Calculated properties

monoclinic BFr3P2 (#14) / r²SCAN+rVV10 / E_form -0.50 eV atom⁻¹
orthorhombic BiLi2 (#63) / r²SCAN+rVV10 / E_form -0.52 eV atom⁻¹
tetragonal Al4CuLaSi2 (#123) / DFT (PBEsol) / E_form -0.34 eV atom⁻¹
LiAuF4 (C2/c) / DFT (r2SCAN) / E_form -1.92 eV atom⁻¹
orthorhombic Ba3NiO4 (#71) / r²SCAN+U+rVV10 / E_form -2.41 eV atom⁻¹
ScPtP (P-6m2) / DFT (r2SCAN) / E_form -1.34 eV atom⁻¹
orthorhombic Rh5Ti3 (#65) / DFT (PBE) / E_form -0.76 eV atom⁻¹
KCu4P2 (Cmmm) / r²SCAN+rVV10 / E_form -0.22 eV atom⁻¹
spinel CdS4Y2 / DFT (r2SCAN) / E_form -1.95 eV atom⁻¹
rhombohedral Cs2Ge3O9Ti (#155) / r²SCAN+rVV10 / E_form -2.25 eV atom⁻¹
cubic perovskite F3MgRb (#221) / DFT (r2SCAN) / E_form -3.54 eV atom⁻¹
orthorhombic Cu2Se4W (#28) / r²SCAN+D4 / E_form -0.35 eV atom⁻¹
tetragonal AlGaRu (#123) / r²SCAN+rVV10 / E_form -0.56 eV atom⁻¹
tetragonal ordered PdCd0.5Zn0.5 (#123) / DFT (r2SCAN) / E_form -0.48 eV atom⁻¹
hexagonal Ca2Sn (#194) / r²SCAN+rVV10 / E_form -0.77 eV atom⁻¹
orthorhombic P2PtRb2 (#63) / DFT (r2SCAN) / E_form -0.65 eV atom⁻¹